First-principles data

a-InGaZnO4 at a low density of 4.75 g/cm³, In atom (neighbours O at 2.06, 2.08 and 2.14 Å; H at 1.71 Å; nearest metal Zn at 3.16 Å; 1.71 Å from the defect) at interstitial H (charge -1; as H on metal; nearest metals In at 1.7 Å, Zn at 2.8 Å, Ga at 3.6 Å and Ga at 3.8 Å); LAK on r²SCAN geometries (remark: such values missed their lab check, which had only other elements; a learned potential made the glass; usually not the lowest form at this charge); quadrupole coupling C_Q of ¹¹⁵In -418 MHz; field-gradient asymmetry η 0.40